Calculated properties

Q: What does revTPSS give for tetragonal Al7GaBa2 (space group P-4m2)?
A: The atomic volume is 22.8 Å³/atom.

Q: What does DFT (r2SCAN) give for LaAgPdAu (space group Pmmm)?
A: The atomic volume is 21.2 Å³/atom.

Task: estimate the DFT (r2SCAN) result for Ba2Ag6AlGa3 (space group P-6m2).
Answer: atomic volume 22.0 Å³/atom

Q: What does PET-MAD-S 1.6+D3(BJ) (machine-learned potential) give for Sc2AlN3 (space group I4/mmm) (at 4.5 GPa)?
A: The atomic volume is 10.1 Å³/atom.

Q: What does DFT (PBEsol) give for Hg3ZnTe4 (space group Pm) (-1.2% uniaxial strain along [100])?
A: The atomic volume is 32.6 Å³/atom.

Task: estimate the DFT (r2SCAN) result for hexagonal IrTaGe (space group P-62m).
Answer: atomic volume 15.5 Å³/atom

Q: What does SevenNet-0 (machine-learned potential) give for tetragonal Cs2RbTeF (space group P4/mmm)?
A: The atomic volume is 39.3 Å³/atom.

Task: estimate the rVV10 result for monoclinic PbZr2GeS6Se2 (space group Cm) ((100) biaxial strain, ε = +0.5%).
Answer: atomic volume 24.4 Å³/atom